First-principles data

silicon (100) surface in the 2×1 reconstruction with one hydrogen atom at each end of every dimer, etch step (*Si)2(*SiH)SiH + HCl(g) → (*Si)2SiHCl + *SiH2 (HCl breaking the Si-Si dimer bond; biaxially strained by -2%), in-plane cell area of 1.14 nm² | rev-vdW-DF2//r²SCAN+rVV10 (remark: not checked against measurements) | adsorption energy before reaction (negative if bound): -0.15 eV | reaction energy (from the separated reactants to the product): -0.85 eV